## Ti3Fe2Ge (Fd-3m)
PBE results
unit-cell parameter a: 11.05 angstrom